First-principles data

DFT-PBEsol run on lanthanum gallium tin germanide (La₂GaSn₂Ge) (P-6m2) finished: formation energy = -0.6 eV/atom